{"formula": "diamond-cubic Ge", "case": "substitutional Pt atom (Pt_Ge), at the measured lattice, charge +1, spin 1/2, about C3v symmetry, nucleus: Pt with 4 Ge at 2.41 Å, part of the defect and with the most spin", "xc": "PBEsol on HSE06 geometries", "remark": "transition-metal guests' couplings missed their lab check; sensitive to the k-mesh; rough, as it's sensitive to the k-mesh; the orbital term is left out, and may be large", "anisotropic ¹⁹⁵Pt hyperfine coupling constant b (A∥ = a + 2b) [MHz]": 197}
{"formula": "4H-SiC", "case": "Pt substitutional on Si (Pt_Si), 4H polytype, charge 0, spin 1, on the hexagonal site of Si, about Cs symmetry, nucleus: Pt with 4 C at 2.03 to 2.09 Å, part of the defect and with the most spin", "xc": "PBEsol on HSE06 geometries", "remark": "transition-metal guests' couplings missed their lab check; the ground state is unsure; the orbital term is left out, and may be large", "anisotropic ¹⁹⁵Pt hyperfine coupling constant b (A∥ = a + 2b) [MHz]": -123}
{"formula": "wurtzite GaN", "sg": "P6_3mc, No. 186", "case": "Pt substitutional on Ga (Pt_Ga), charge +2, spin 1/2, about Cs symmetry, nucleus: Pt with 4 N at 1.96 to 1.98 Å, part of the defect and with the most spin", "xc": "r2SCAN on HSE06 geometries", "remark": "transition-metal guests' couplings missed their lab check; the orbital term is left out, and may be large; in a test radical the isotropic part was over 25% off the all-electron value", "anisotropic ¹⁹⁵Pt hyperfine coupling constant b (A∥ = a + 2b) [MHz]": 242}
{"formula": "tetragonal TiSrO3", "case": "Pt substitutional on Ti (Pt_Ti), charge +1, spin 1/2, about C1 symmetry, nucleus: Pt with 6 O at 1.93 to 1.99 Å, part of the defect and with the most spin", "xc": "HSE06", "remark": "transition-metal guests' couplings missed their lab check; some of the distortion may be the host's own; the orbital term is left out, and may be large", "anisotropic ¹⁹⁵Pt hyperfine coupling constant b (A∥ = a + 2b) [MHz]": -216}
{"formula": "monoclinic ZrO2", "sg": "P21/c", "case": "Pt on Zr's site, charge +2, spin 1, about C1 symmetry, nucleus: Pt with 6 O at 1.93 to 1.98 Å, part of the defect, 1.96 Å from the atom with the most spin", "xc": "HSE06", "remark": "transition-metal guests' couplings missed their lab check; a lower, rearranged state exists; the orbital term is left out, and may be large", "anisotropic ¹⁹⁵Pt hyperfine coupling constant b (A∥ = a + 2b) [MHz]": -83.4}